Calculated properties

DFT-HSE06 gives Hf3K2O8 (space group C2/m) a total (electronic + ionic) dielectric constant of 8.8.

DFT-HSE06 predicts that Cl4H2SZn4 (space group Cmc2_1) has a volume per atom of 24.4 A^3/atom.

DFT-r2SCAN gives GaMg2N12Ti9 (space group P-3m1) a spectral width of the transparent region above the lowest plasmon frequency of 0.00 eV, a width of the hyperbolic energy window of 0.00 eV, a C* of 21, a CIELAB lightness of 48, an a* (CIE 1976 L*a*b*) of 16 and a b* of -14.

DD-r2SCANH predicts that AlN4PSi (space group P2_1/m) has a computed bandgap energy of 4.90 eV.

r2SCAN+U predicts that nickel metavanadate (space group C2/c) (remark: the magnetic order is undecided) has a magnetic moment of 0.22 μB per atom.

DFT-r2SCAN predicts that Be2Pd (space group P6_3/mmc) has a computed bandgap energy of 0.00 eV.

AMSET without the carriers' screening of phonons (r2SCAN's bands fitted to HSE06's, with spin-orbit coupling) gives half-Heusler HfIrSb (temperature: 900, bands: hse06, carriers: holes, doping: 19) a hole mobility at 900 K (AMSET) of 30 cm2/V·s, an AMSET hole mobility along the second-best axis at 900 K of 30 cm2/V·s, a ratio of POP to total scattering rate for holes in the pristine crystal at T = 900 K of 94 %, a Fröhlich scattering rate for holes in the pristine material at 900 K of 87.1 per ps, a μh (p = 10¹⁹ cm⁻³, 900 K, AMSET) of 27 cm2/V·s and a p-type conductivity at p = 10¹⁹ cm⁻³ and 900 K (AMSET) of 43 S/cm.

DFT-r2SCAN predicts that SiPS (space group Pbam) has a compression modulus of 40 GPa.

DFT-r2SCAN gives AuHg3 (space group Pm-3m) a magnetic moment of 0.00 μB per atom.

DFT-r2SCAN gives GaO3Sc (space group Pna2_1) a volume per atom of 11.3 A^3/atom.

Boltzmann equation in PET-OMat, on a structure that the potential relaxed and DFT didn't predicts that AsO7Sm3 (space group C2/m) (temperature: 300) has a fractional contribution of the wave-like channel to κph at T = 300 K from the BTE using a machine-learning potential (MLP) of 21.21 %, a four-phonon scattering rate normalized to the total rate for heat-carrying phonons at 300 K (BTE with MLP force constants) of 5.9 %, a thermal-conductivity-weighted median phonon mean free path at 300 K from the BTE with a machine-learning interatomic potential of 50.6 nm, a MLIP lattice thermal conductivity in the a direction at 300 K from the phonon BTE of 2.65 W/mK, a b-axis lattice thermal conductivity at 300 K (machine-learned interatomic potential, phonon BTE) of 1.67 W/mK and a c-axis lattice thermal conductivity at 300 K from the Boltzmann transport equation with a machine-learned potential of 2.35 W/mK.

DFT-r2SCAN predicts that NiSi3Sr (space group I4mm) has a volume per atom of 17.0 A^3/atom.

DFT-r2SCAN predicts that BeAl2GeN4 (space group Pmn21) (temperature: 300) has a κL,c(300 K) from DFT (r2SCAN) + phonon BTE of 78.42 W/mK.

r2SCAN+U predicts that Co2KNi4O12Rb (space group C2/m) has a formation energy from the elements of -1.16 eV atom⁻¹.

DFT-HSE06 predicts that Ba6Sr3Pb3Cu6Sn6Sb2S32 (space group R3) has a computed bandgap energy of 2.14 eV.

r2SCAN, with HSE06's ε∞ predicts that Gd2Ti2O7 (space group Fd-3m) has a frequency of the highest optical mode at the Γ point (LO–TO splitting included) of 768 1/cm.

DFT-HSE06 predicts that C2TiW (space group R-3m) has a computed bandgap energy of 0.00 eV.

DFT-PBEsol gives Be2C2Nb (space group P-3m1) a compression modulus of 255 GPa.

rev-vdW-DF2 predicts that HfPo2Te3 (space group Cmcm) has a magnetic moment of 0.00 μB per atom.

r2SCAN+rVV10 predicts that a (101)-oriented BiIn4Te2 surface (space group I4_1/amd) has a work function of 4.20 eV.

DFT-r2SCAN predicts that a (100)-oriented LiSe2Zr surface (space group I4_1/amd) has a work function of 3.53 eV.

DFT-r2SCAN predicts that BHf2O8P (space group I-4m2) (temperature: 300) has a r2SCAN-BTE phonon thermal conductivity at 300 K, maximised over all directions of 20.79 W/mK, a direction-averaged phonon thermal conductivity of the isotopically pure crystal at 300 K from the Boltzmann transport equation with r2SCAN of 18.37 W/mK, a fractional four-phonon contribution to the inverse lifetime of heat-carrying phonons at 300 K from Boltzmann transport theory at the r2SCAN level of 3.8 %, a phonon mean free path at 50% cumulative lattice thermal conductivity at 300 K (BTE, r2SCAN) of 94.6 nm, a κph,a (300 K, r2SCAN BTE) of 17.00 W/mK and a κph(300 K) parallel to b from the Peierls–Boltzmann equation at the r²SCAN level of 17.00 W/mK.

DFT-r2SCAN gives Ge3Si4Sr (space group P-3m1) a mass per unit volume of 3.83 g/cm3 and a total DOS at the Fermi energy of 0.04 per eV per atom.

r2SCAN+rVV10 gives Hg2OSc2 (space group Fd-3m) an elastic shear modulus of 31 GPa and a Young's modulus of 83 GPa.